First-principles data

We ran transition-state theory on optB88-vdW//r2SCAN+rVV10 on the reaction MoO2Cl2 → MoO2Cl* + Cl* at a full inhibitor layer of benzotriazole (bound by benzotriazole → C6H4N3* + ½ H2; 5.0 per nm²) on bare TiN(100) (1.78 nm² cell, gas at 10 Pa) (remark: not checked against measurements; its electronic state is in doubt; the product can fall back, so it assumes a further step that takes 1 s; with estimated vibrations) and found that its log10 of the net rate per site in s⁻¹ at 250 °C, ignoring competing reactions is -25.9, its log10 of the net rate per site in s⁻¹ at 400 °C, ignoring competing reactions is -20.7 and its log10 of the net rate per site in s⁻¹ at 550 °C, ignoring competing reactions is -19.0.
We ran transition-state theory on r2SCAN+rVV10 on the reaction O-H* + HfCp2Me2 → O-Hf(C5H5)Me2* + CpH (HfCp2Me2 = bis(cyclopentadienyl)dimethylhafnium) at a full inhibitor layer of trimethoxy(propyl)silane (bound by Si(nPr)(OMe)3 + H* → SiC5H13O2* + CH4O; 2.5 per nm²), less one molecule per cell, on OH-terminated amorphous HfO2 (6.7 OH nm⁻²) (1.19 nm² cell, gas at 10 Pa) (remark: not checked against measurements; from a constrained structure, not a true saddle; one patch of a glass that a learned potential made; with estimated vibrations) and found that its log10 of the net rate per site in s⁻¹ at 150 °C, ignoring competing reactions is -25.5, its log10 of the net rate per site in s⁻¹ at 250 °C, ignoring competing reactions is -21.1 and its log10 of the net rate per site in s⁻¹ at 350 °C, ignoring competing reactions is -18.2.
When the reaction SiMe2(NMe2)2 → SiMe2(NMe2)* + NMe2* (SiMe2(NMe2)2 = bis(dimethylamino)dimethylsilane) on amorphous WO3 with an OH density of 4.1 nm⁻², as a model of native W oxide (1.46 nm² cell, gas at 10 Pa) is calculated with transition-state theory on rev-vdW-DF2//r2SCAN+rVV10 (remark: this method missed its lab check on sticking probabilities; one patch of a glass that a learned potential made; the product can fall back, so it assumes a further step that takes 1 s; with estimated vibrations), the log10 of the net rate per site in s⁻¹ at 150 °C, ignoring competing reactions is -1.2, the log10 of the net rate per site in s⁻¹ at 250 °C, ignoring competing reactions is -4.1, the log10 of the net rate per site in s⁻¹ at 350 °C, ignoring competing reactions is -6.1 and the log10 of the net rate per site in s⁻¹ at 450 °C, ignoring competing reactions is -7.6.
When the reaction acetone → C3H5O* + H* (by C-H scission) on bare W(110) slab (1.13 nm² cell, gas at 10 Pa) is calculated with transition-state theory on r2SCAN+rVV10 (remark: this method missed its lab check on sticking probabilities; the adsorbed molecule has a nearly broken bond), the log10 of the net rate per site in s⁻¹ at 150 °C, ignoring competing reactions is 4.5, the log10 of the net rate per site in s⁻¹ at 250 °C, ignoring competing reactions is 4.5, the log10 of the net rate per site in s⁻¹ at 350 °C, ignoring competing reactions is 4.4 and the log10 of the net rate per site in s⁻¹ at 450 °C, ignoring competing reactions is 4.4.
We ran transition-state theory on ωB97M-V//r2SCAN+rVV10 on the reaction MoF6 → MoF5* + F* (opening one of the surface's Si-O bonds) on methylated a-SiO2 (SiOCH model) with 2.8 Si-CH3 and 1.4 OH per nm² (1.45 nm² cell, gas at 10 Pa) (remark: r2SCAN+rVV10 missed its lab check on sticking probabilities; one patch of a glass that a learned potential made; the product can fall back, so it assumes a further step that takes 1 s; the slab may have a lower form; with estimated vibrations) and found that its log10 of the net rate per site in s⁻¹ at 150 °C, ignoring competing reactions is -6.6, its log10 of the net rate per site in s⁻¹ at 250 °C, ignoring competing reactions is -7.1, its log10 of the net rate per site in s⁻¹ at 350 °C, ignoring competing reactions is -8.1 and its log10 of the net rate per site in s⁻¹ at 450 °C, ignoring competing reactions is -8.9.
We ran transition-state theory on r2SCAN+rVV10 on the reaction Mo(CO)6 → Mo(CO)5* + CO at a full inhibitor layer of acetylacetone (enol) (bound by Hacac + NH2* → C5H7O2* + NH3; 3.4 per nm²), less one molecule per cell, on a-Si3N4 with an areal density of 4.3 per nm² for NH2 and 4.3 per nm² for NH (1.16 nm² cell, gas at 10 Pa) (remark: not checked against measurements; from a constrained structure, not a true saddle; its edge-sharing tetrahedra may be unusually reactive; one patch of a glass that a learned potential made; the slab has a lower form; with estimated vibrations) and found that its log10 of the net rate per site in s⁻¹ at 150 °C, ignoring competing reactions is -16.8, its log10 of the net rate per site in s⁻¹ at 250 °C, ignoring competing reactions is -13.7 and its log10 of the net rate per site in s⁻¹ at 350 °C, ignoring competing reactions is -11.5.
We ran transition-state theory on optB88-vdW//r2SCAN+rVV10 on the reaction [C5H6O2]H* + RuCp2 → [C5H6O2]Ru(C5H5)* + CpH (RuCp2 = bis(cyclopentadienyl)ruthenium) at a full inhibitor layer of acetylacetone (enol) (bound by Hacac → C5H7O2* + ½ H2; 2.5 per nm²) on bare Ru(0001) slab (1.57 nm² cell, gas at 10 Pa) (remark: not checked against measurements; the product can fall back, so it assumes a further step that takes 1 s; with estimated vibrations) and found that its log10 of the net rate per site in s⁻¹ at 150 °C, ignoring competing reactions is -20.3, its log10 of the net rate per site in s⁻¹ at 250 °C, ignoring competing reactions is -16.2 and its log10 of the net rate per site in s⁻¹ at 350 °C, ignoring competing reactions is -13.1.
When the reaction O-H* + Hf(NMe2)4 → O-Hf(NMe2)3* + HNMe2 (Hf(NMe2)4 = tetrakis(dimethylamido)hafnium) at a full inhibitor layer of aniline (bound by aniline + OH* → C6H6N* + H2O; 4.5 per nm²), less one molecule per cell, on OH-terminated amorphous Al2O3 (7.2 OH nm⁻²) (1.11 nm² cell, gas at 10 Pa) is calculated with transition-state theory on rev-vdW-DF2//r2SCAN+rVV10 (remark: not checked against measurements; from a constrained structure, not a true saddle; one patch of a glass that a learned potential made; the final products' energy is unknown; the slab has a lower form; with estimated vibrations), the log10 of the net rate per site in s⁻¹ at 150 °C, ignoring competing reactions is -55.8, the log10 of the net rate per site in s⁻¹ at 250 °C, ignoring competing reactions is -46.3 and the log10 of the net rate per site in s⁻¹ at 350 °C, ignoring competing reactions is -39.9.
We ran transition-state theory on rev-vdW-DF2//r2SCAN+rVV10 on the reaction RuO4 → RuO3* + O* at a full inhibitor layer of methanethiol (bound by MeSH → CH3S* + ½ H2; 6.1 per nm²), less one molecule per cell, on bare Cu(111) (1.48 nm² cell, gas at 10 Pa) (remark: not checked against measurements; an unconfirmed saddle; the inhibitors move aside, over an unknown barrier; the product can fall back, so it assumes a further step that takes 1 s; with estimated vibrations) and found that its log10 of the net rate per site in s⁻¹ at 150 °C, ignoring competing reactions is -10.1, its log10 of the net rate per site in s⁻¹ at 250 °C, ignoring competing reactions is -8.1 and its log10 of the net rate per site in s⁻¹ at 350 °C, ignoring competing reactions is -6.6.
We ran transition-state theory on rev-vdW-DF2//r2SCAN+rVV10 on the reaction [C6H5N]H* + HfCl4 → [C6H5N]HfCl3* + HCl at a full inhibitor layer of aniline (bound by aniline → C6H6N* + ½ H2; 2.0 per nm²) on bare Co(0001) slab (1.47 nm² cell, gas at 10 Pa) (remark: not checked against measurements; from a constrained structure, not a true saddle; the separated products may be too high; the true top may be higher; with estimated vibrations) and found that its log10 of the net rate per site in s⁻¹ at 150 °C, ignoring competing reactions is -2.3, its log10 of the net rate per site in s⁻¹ at 250 °C, ignoring competing reactions is 0.7 and its log10 of the net rate per site in s⁻¹ at 350 °C, ignoring competing reactions is 2.6.
We ran transition-state theory on rev-vdW-DF2//r2SCAN+rVV10 on the reaction Ru(PhEt)(Et-chd) → Ru(PhEt)* + Et-chd (Ru(PhEt)(Et-chd) = (1-ethyl-1,4-cyclohexadiene)(ethylbenzene)ruthenium) on OH-terminated amorphous TiO2 (4.1 OH nm⁻²) (1.46 nm² cell, gas at 10 Pa) (remark: this method missed its lab check on sticking probabilities; a higher saddle may lie on the way; a lower path may exist; an upper limit; crowded by its periodic images; its electronic state is in doubt; may be too low, as electrons probably enter the slab's coarsely sampled conduction band; one patch of a glass that a learned potential made) and found that its log10 of the net rate per site in s⁻¹ at 150 °C, ignoring competing reactions is -8.0, its log10 of the net rate per site in s⁻¹ at 250 °C, ignoring competing reactions is -5.8, its log10 of the net rate per site in s⁻¹ at 350 °C, ignoring competing reactions is -4.4 and its log10 of the net rate per site in s⁻¹ at 450 °C, ignoring competing reactions is -3.4.
We ran transition-state theory on rev-vdW-DF2//r2SCAN+rVV10 on the reaction Mo(NtBu)2(NMe2)2 → Mo(NtBu)2(NMe2)* + NMe2* (Mo(NtBu)2(NMe2)2 = bis(tert-butylimido)bis(dimethylamido)molybdenum) at a full inhibitor layer of ethanol (bound by EtOH → C2H5O* + ½ H2; 5.9 per nm²) on bare Mo(110) slab (1.54 nm² cell, gas at 10 Pa) (remark: not checked against measurements; a product has no bond to the surface, and might desorb; an unconfirmed saddle; its electronic state is in doubt; the inhibitors move aside, over an unknown barrier; with estimated vibrations) and found that its log10 of the net rate per site in s⁻¹ at 150 °C, ignoring competing reactions is -38.0, its log10 of the net rate per site in s⁻¹ at 250 °C, ignoring competing reactions is -32.2 and its log10 of the net rate per site in s⁻¹ at 350 °C, ignoring competing reactions is -28.3.
When the reaction O-H* + SiMe3(NMe2) → O-SiMe3* + HNMe2 (SiMe3(NMe2) = (dimethylamino)trimethylsilane) on OH-terminated amorphous Ta2O5 (4.7 OH nm⁻²) (1.27 nm² cell, gas at 10 Pa) is calculated with transition-state theory on ωB97M-V//r2SCAN+rVV10 (remark: r2SCAN+rVV10 missed its lab check on sticking probabilities; a lower path may exist; one patch of a glass that a learned potential made; the slab has a lower form; with estimated vibrations), the log10 of the net rate per site in s⁻¹ at 150 °C, ignoring competing reactions is 4.3, the log10 of the net rate per site in s⁻¹ at 250 °C, ignoring competing reactions is 4.2, the log10 of the net rate per site in s⁻¹ at 350 °C, ignoring competing reactions is 3.6 and the log10 of the net rate per site in s⁻¹ at 450 °C, ignoring competing reactions is 3.1.
When the reaction HfCp2Me2 → Hf(C5H5)2Me* + Me* (HfCp2Me2 = bis(cyclopentadienyl)dimethylhafnium) on hydroxylated m-ZrO2(-111) surface (4.5 bridging OH/nm²) (1.33 nm² cell, gas at 10 Pa) is calculated with transition-state theory on HSE06-D3(BJ)//r2SCAN+rVV10 (remark: r2SCAN+rVV10 missed its lab check on sticking probabilities; a lower path may exist; includes a rearrangement of the surface; the product can fall back, so it assumes a further step that takes 1 s; with estimated vibrations), the log10 of the net rate per site in s⁻¹ at 150 °C, ignoring competing reactions is 2.1, the log10 of the net rate per site in s⁻¹ at 250 °C, ignoring competing reactions is -0.2, the log10 of the net rate per site in s⁻¹ at 350 °C, ignoring competing reactions is -2.6 and the log10 of the net rate per site in s⁻¹ at 450 °C, ignoring competing reactions is -4.3.
We ran transition-state theory on r2SCAN+rVV10 on the reaction Ru(tmm)(CO)3 → Ru(tmm)(CO)2* + CO* (Ru(tmm)(CO)3 = tricarbonyl(trimethylenemethane)ruthenium) at a full inhibitor layer of butanethiol (bound by BuSH → C4H9S* + H*; 5.1 per nm²) on bare C54-TiSi2(001) (1.57 nm² cell, gas at 10 Pa) (remark: not checked against measurements; a surface atom is drawn up, over an unknown barrier; from a constrained structure, not a true saddle; other bonds change too; the final products' energy is unknown; the slab has a lower form; with estimated vibrations) and found that its log10 of the net rate per site in s⁻¹ at 150 °C, ignoring competing reactions is -44.7, its log10 of the net rate per site in s⁻¹ at 250 °C, ignoring competing reactions is -36.6 and its log10 of the net rate per site in s⁻¹ at 350 °C, ignoring competing reactions is -31.0.
When the reaction Ru(tmm)(CO)3 → Ru(tmm)(CO)2* + CO (Ru(tmm)(CO)3 = tricarbonyl(trimethylenemethane)ruthenium) at a full inhibitor layer of aniline (bound by aniline + OH* → C6H6N* + H2O; 4.2 per nm²) on Cu2O(100) with 5.6 bridging OH per nm² (a model of copper's native oxide) (1.43 nm² cell, gas at 10 Pa) is calculated with transition-state theory on rev-vdW-DF2//r2SCAN+rVV10 (remark: not checked against measurements; from a constrained structure, not a true saddle; the final products' energy is unknown; with estimated vibrations), the log10 of the net rate per site in s⁻¹ at 150 °C, ignoring competing reactions is -48.8, the log10 of the net rate per site in s⁻¹ at 250 °C, ignoring competing reactions is -39.7 and the log10 of the net rate per site in s⁻¹ at 350 °C, ignoring competing reactions is -33.5.